Calculated properties

* As2O3, neutral vacant O site (site 2 of 3) in a sheet, 20-atom simulation cell: r²SCAN+rVV10 EA 2.46 eV
* LaRuAsO (100) surface (P4/nmm), 4.1 Å thick layer: DFT (r2SCAN) EA 3.97 eV
* BaO, slab model of the (10-10) surface, approx. thickness 8 Å, Sr instead of the outermost Ba: DFT (PBEsol) EA 1.58 eV
* In2AlAs3 (10-10) surface (P63mc), 3.6 Å thick layer: DFT (PBEsol) EA 3.59 eV
* RbCl2F (Cm), (010) surface, 11.5 Å film: DFT-LDA EA 3.65 eV
* Al2VO5 (001) surface (Cmcm), 14.3 Å thick layer: hybrid DFT (HSE06) (remark: doubtful) EA 5.67 eV
* CaTiN2 (100) surface (Pmmn), 5.4 Å thick layer: r²SCAN+rVV10 EA 1.88 eV
* Mo2Se3Te (C2/m), 2D slab, 1-layer slab: HISS+SOC (remark: doubtful) EA 4.04 eV
* K3In2Br5 (I4/mmm), (110) surface, 9.8 Å film: hybrid DFT (HSE06) EA 2.13 eV
* InGa2Al2P5 (100) surface (I-4m2), 5.9 Å thick layer: hybrid DFT (HSE06) EA 4.88 eV
* Pb5S3Te2 (010) surface (R-3m), 4.3 Å thick layer: HISS EA 3.09 eV
* Sc2CrF8 (110) surface (C2/m), 10.2 Å thick layer: r²SCAN+rVV10 EA 4.10 eV
* TeO2 (010) surface (Ima2), 13.1 Å thick layer: DFT (r2SCAN) EA 4.12 eV
* KCNSe (010) surface (Pbcm), 13.4 Å thick layer: HSE06@PBE EA 1.57 eV
* Zr2Sn2S7Se (Pm), sheet, 1 layer: rVV10 (remark: doubtful) EA 6.29 eV
* Ga4AlP3As2 (R3m), (11-20) surface, 5.9 Å film: DFT (PBEsol) EA 5.04 eV
* Li2BrI (Cm), (010) surface, 10.8 Å film: DFT (PBEsol) EA 2.15 eV
* Zn2SiF8 (100) surface (C2/m), 8.7 Å thick layer: r²SCAN+D3(BJ) EA 3.68 eV
* BaAgBi (11-20) surface (P63/mmc), 4.9 Å thick layer: DFT (PBEsol) EA 2.89 eV
* Si2Te2I (P-1), 2D slab, 2L: r²SCAN+D3(BJ) EA 3.43 eV
* ZnInNO (010) surface (Pmc21), 17.4 Å thick layer: DFT (PBEsol) EA 5.34 eV
* Be2HgZnTe4 (11-20) surface (P3m1), 4.2 Å thick layer: hybrid DFT (HSE06) EA 2.90 eV
* IrAsTe (001) surface (P21/c), 9.3 Å thick layer: DFT (r2SCAN) EA 4.59 eV
* beta-LaS2 (100) surface, 8.0 Å thick layer: HISS EA 3.81 eV
* BeTlSbCl6 (P3), 2D slab, 2L: hybrid DFT (HSE06) (remark: doubtful) EA 1.42 eV
* SbGaTe3 (P21/m), 2D slab, 1-layer slab: DFT (r2SCAN) EA 4.49 eV
* orthorhombic KCN (001) surface (Pmmn), 15.8 Å thick layer: MVS EA 1.44 eV
* In5Ga3Te4Se4 (Cm), 2D slab, 1-layer slab: r²SCAN+D3(BJ) (remark: doubtful) EA 4.17 eV
* Bi2Sb2STe5 (P2/m), 2D slab, 1-layer slab: HSE06+D3 EA 4.36 eV
* Mg3ZnO4 (010) surface (Cm), 6.6 Å thick layer: DFT (PBEsol) EA 3.07 eV
* CaYIr (110) surface (F-43m), 16.6 Å thick layer: optB86b-vdW EA 3.20 eV
* In2GeS (I-42d), (110) surface, 6.3 Å film: TASK EA 3.56 eV